DFT results

formula	symmetry	case	method	formation energy per atom [eV atom⁻¹]
BiInNbTe₅	P3	-	r2SCAN+rVV10	-0.3
TiGa₃Si₂	Cmc2₁	-	r²SCAN	-0.2
FrDy₂AlO₅	R32	-	r²SCAN	-3.3
C₃Sb₅As	Cmm2	-	r2SCAN+rVV10	0.6
Cr₃SiTe₄	Cmmm	-	r²SCAN	-0.1
ZrSnSiO₆	P2₁/c	-	r2SCAN+rVV10	-2.8
Ce₃Pr	Pm3̄m	-	r²SCAN	0.1
Mn₂WO₇	P3	-	r2SCAN+U+rVV10	-1.9
SnSi₃	P3̄	-	r²SCAN	0.1
TiAlAs₂	P3m1	-	r2SCAN+rVV10	-0.5
Cs2ZnSi	Cmcm	-	r²SCAN	-0.1
Ag₄RuO₅	P1̄	-	r²SCAN	-0.4
Ta₇B₂	Pmc2₁	spin-restricted	r²SCAN	-0.4
Sc₃PtZn₂	P3̄m1	-	r²SCAN	-0.7
BiRuO₅	P1	-	r2SCAN+rVV10	-0.9
Fe₂Ga₃Al₅	P2₁	-	r²SCAN	-0.1